Computed values

Q: What does r2SCAN meta-GGA give for CaMg2Ga2N4 (Cm)?
A: The ⟨dNN⟩ (Ga site, 4-fold coordination) is 1.968 Å.